DFT results

Pd2PtAg (Cmmm) by r²SCAN => N(E$_{F}$) 1.02 per eV per atom
Ba2Pd4GaSn3 (P-4m2) by r²SCAN => N(E$_{F}$) 0.64 per eV per atom
HgInBF4 (C2/m) by r²SCAN+rVV10 => formation enthalpy -2.31 eV/atom
Cu2MnBr8 (P-1) by r²SCAN+U+rVV10 shifted to the HSE06 gap => calculated offset of the absorption onset above the band gap 0.03 eV, threshold energy for direct absorption of 10 per micrometer 1.63 eV, optical absorption coefficient for vertical transitions at a wavelength of 589 nm 15 per μm, η$_{max}$ of an ideal 0.5 μm thick solar cell (direct transitions only) 30.8 %
CsTl$_{2}$InF$_{6}$ (No. 166) by r²SCAN shifted to the HSE06 gap => RI at 589 nm (polarization ⊥ c) 1.64, refractive index at 589 nm for light polarized along c 1.62
BaIr2P2 (I4/mmm), 193Ir Mössbauer spectrum by r²SCAN => chemical isomer shift of Ir relative to iridium metal -0.47 mm/s
Pd$_{8}$CuIn$_{2}$ (No. 12) by r²SCAN => calculated E$_{g}$ 0.00 eV
CaPd$_{2}$P (No. 63) by r²SCAN => nearest-neighbour bond length d(Pd–P) 2.40 Å, nearest-neighbour bond length d(Ca–P) 2.84 Å
Au (gold) (No. 229) by r²SCAN => volume-normalized absorption cross section of a small nanosphere in water (400–700 nm) 36 μm²/μm³, volume-normalized absorption cross section of a small nanosphere in water (700–1350 nm) 0.74 μm²/μm³
Nb$_{2}$InC (niobium indium carbide) (No. 160) by r²SCAN => N(E$_{F}$) 0.45 per eV per atom
La$_{3}$Zn$_{2}$Ga (No. 65) by r²SCAN => hyperbolic spectral bandwidth Δ(ħω) 0.00 eV, average interband ε₂ between 800 and 2500 nm 34
MgCrV(PO$_{4}$)$_{2}$F$_{2}$ (No. 2) by HSE06 => calculated minimum vertical gap between the valence and conduction bands 3.28 eV
Sc$_{2}$NiAl$_{3}$ (No. 194) by r²SCAN => magnitude of the Al quadrupole coupling constant 3.79 MHz, Al NQR frequency ν$_{NQR}$ (highest line) 1.10 MHz
GdGaO$_{3}$ (gadolinium orthogallate) (No. 167), recoil-free γ-ray resonance absorption by gadolinium-155 by r²SCAN => δ(Gd) relative to the SmPd$_{3}$ source 0.58 mm/s, e²qQ for Gd 9.27 mm/s, V$_{zz}$(Gd) 21.1 ×10²¹ V/m², asymmetry parameter of the electric field gradient at Gd 0.00
Fe2GaAl (I4/mmm) by r²SCAN => Im ε$_{inter}$ at ħω = 0.5 eV 37, Im ε$_{inter}$ at ħω = 0.75 eV 23, Im ε$_{inter}$ at ħω = 1 eV 25, Im ε$_{inter}$ at ħω = 1.25 eV 18, Im ε$_{inter}$ at ħω = 1.5 eV 18, Im ε$_{inter}$ at ħω = 2 eV 15
VO$_{2}$ (vanadium dioxide) (No. 62) by HSE06 => calculated minimum vertical gap between the valence and conduction bands 2.37 eV
GeIrSe (No. 14) by r²SCAN => elastic stiffness constant C$_{46}$ -24.9 GPa
AlOF (aluminum oxyfluoride) (No. 59) by r²SCAN+rVV10 => conduction-band effective mass 0.49 m_e
LaRhF$_{6}$ (No. 148) by r²SCAN => nearest-neighbour bond length d(Rh–F) 1.98 Å, nearest-neighbour bond length d(La–F) 2.35 Å
Pb$_{2}$SeI$_{2}$ (No. 166) by r²SCAN+rVV10 => conduction-band effective mass 0.32 m_e
Tl2CuNiF6 (P4/mmm) by r²SCAN+U => V$_{zz}$(Ni) 0.59 ×10²¹ V/m², asymmetry parameter of the electric field gradient at Ni 0.03, magnitude of the Ni quadrupole coupling constant 2.29 MHz, Ni NQR frequency ν$_{NQR}$ (highest line) 1.15 MHz
CaZrO$_{3}$ (calcium zirconate) (No. 161) by r²SCAN => hole effective mass m$_{h}$* in the (001) plane 3.7 m_e, effective mass of holes in the c direction 4.4 m_e
LaY2In2 (Cmcm) by r²SCAN => interstitial electron count per f.u. 0.14
Sr$_{2}$LaTaN$_{4}$ (No. 31) by r²SCAN => electron mass parallel to the c-axis 0.68 m_e, electron effective mass along b 1.1 m_e, electron effective mass along [100] 1.5 m_e